At the PBEsol on rescaled r2SCAN geometries level, cleavage fracture on a (110) plane decorated with Si_Ru substitutional defects in RuAl (Pm-3m) (Si sheet, 1.99 per nm² or 1 per 4 primitive cells of the plane, charge-balanced cell, separation between atomic planes 2.11 Å apart, outermost atoms Ru and Al on either side) (remark: not checked against measurements; may be of another magnetic state) shows a change in work of separation per Si solute atom vs. the undoped crystal, without surface relaxation of -1.17 eV, an ideal cleavage strength (rigid separation, estimated at the opening where the r2SCAN stress peaks) of 32.6 GPa and an estimated change in peak cohesive stress (σ_max − σ_max,pure)/σ_max,pure at the r2SCAN peak-traction opening of -6.5 %.